Computed values

electron-impact fragmentation of VI3 gas into the cation VI2⁺ and the atomic anion I⁻ | B2GP-PLYP-D3(BJ)//ωB97X-D3(BJ) (remark: not checked against measurements; an electronic state is unsure; spin-contaminated) | thermodynamic threshold (T = 0 K) 7.94 eV
the gas-phase dissociation Te(NMe2)2 → Te(NMe2) + NMe2 | B2GP-PLYP-D3(BJ)//ωB97X-D3(BJ) (remark: not checked against measurements) | bond dissociation energy D_0 1.74 eV
non-crystalline In-Ga oxide of metal composition In:Ga = 1:1, O atom (neighbours Ga at 1.91 Å (which has 5 O), In at 2.09 Å (4 O), In at 2.13 Å (5 O); 3.06 Å from the defect) at an O vacancy (charge 0; the missing O was bonded to 2 In and 1 Ga; nearest metals In at 1.8 Å, In at 2.3 Å, Ga at 3.0 Å, Ga at 3.1 Å and Ga at 3.3 Å), 1 eV broadening applied, energy calibrant: measured ZnO peak | r²SCAN with a full core hole (remark: such values missed their lab check; a learned potential made the glass) | O K-edge XANES onset energy at σ = 0.25 Mb 531.14 eV | centroid energy of the O K-edge absorption spectrum between 528 and 548 eV 538.58 eV | X-ray absorption peak energy E_p (O K edge, 1st of 3 peaks) 534.8 eV | hν at the 2nd of 3 O K-edge absorption maxima 537.0 eV | O K-edge photoabsorption peak location (no. 3 of 3) 540.1 eV
YAl3N4 (Cm, #8), Ni interstitial defect (Ni_i), ordered alloy | r²SCAN with HSE06 band edges (remark: a lower state may be missing; such peaks were too low in GaN) | photoluminescence peak energy for radiative recombination of a valence-band hole with the defect in charge state 0 1.29 eV
BN (boron nitride) (F-43m, #216), P replacing N (PN) | DD-RSH-CAM | upper limit of the stable charge-state range 1 e | minimum stable charge state 0.00 e
near-interface N-Si2 dangling bond in the Si3N4/Si(001) system, 0.4 Å into the Si from interface 1, total charge 0, reaction: N• + H2 → N-H + H | HISS (remark: one path at one site in one model; the released atom ends up bonded, not free; not checked against measurements) | energy of the transition state with respect to the neutral dangling bond plus free H2 1.10 eV | reaction energy for infinitely separated reactants and products 0.22 eV
brookite (titanium dioxide) | rev-vdW-DF2 | ω_max (no LO–TO splitting) 861 cm^-1 | zero-point vibrational energy (ZPVE) 0.070 eV atom⁻¹ | phonon entropy at 298 K per mole of formula units 50.7 J/(mol K)
non-crystalline Ga-Zn oxide of metal composition Ga:Zn = 1:1, O atom (bonded to 1 Ga and 3 Zn; 3.20 Å from the defect) at an O vacancy holding two H (charge 0; as two H on metals; the missing O was bonded to 2 Ga and 2 Zn; nearest metals Ga at 1.9 Å, Zn at 2.3 Å, Zn at 2.7 Å, Zn at 3.0 Å and Ga at 3.0 Å) | r²SCAN (remark: not checked against measurements; a learned potential made the glass; with the core hole its sign may differ) | O 1s binding energy shift in the initial-state approximation, relative to the O mean in the pristine film 0.35 eV | ΔE_B(O 1s, initial state) with respect to the same site in the defect-free cell -0.01 eV
amorphous HfO2 film surface with an areal OH density of 6.7/nm², tetrakis(dimethylamido)hafnium adsorbed on a full inhibitor layer of 1,2,4-triazole (bound by triazole + OH* → C2H2N3* + H2O; 4.2 per nm²), less one molecule per cell,, surface cell area 1.19 nm², p = 10 Pa | transition-state theory on ωB97M-V//r²SCAN+rVV10 (remark: not checked against measurements; one patch of a glass that a learned potential made; with estimated vibrations) | log10 of the fractional coverage of physisorbed or chemisorbed intact molecules in equilibrium with the gas at 250 °C, not counting reactions -9.6
amorphous In-Ga-Zn oxide (In:Ga:Zn = 2:2:1), O atom (bonded to 1 In, 1 Ga and 1 Zn at 1.88 to 2.07 Å), defect-free, quenched sample 3 | HSE06 on r²SCAN geometries (remark: such values missed their lab check; a learned potential made the glass) | C_Q(¹⁷O) 5.90 MHz
Kr + Cd system (two neutral atoms in free space), lowest state found, repulsive part of V(R), classical collision of moving Kr with stationary Cd, lab-frame projectile energy | scalar-relativistic r²SCAN (remark: not checked against measurements) | elastic stopping cross section at 175 eV 421 eV Å² | elastic stopping cross section at 524 eV 793 eV Å² | elastic stopping cross section at 1745 eV 1490 eV Å² | elastic stopping cross section at 5236 eV 2320 eV Å²
non-crystalline In-Zn oxide of metal composition In:Zn = 2:1, Zn atom (bonded to 4 O; 3.32 Å from the defect) at interstitial H (charge -1; as H on metal; nearest metals Zn at 1.6 Å, Zn at 1.7 Å, In at 3.0 Å, Zn at 3.3 Å and In at 3.4 Å) | HSE06 on r²SCAN geometries (remark: such values missed their lab check; a learned potential made the glass; usually not the lowest form at this charge) | C_Q(⁶⁷Zn) -21.6 MHz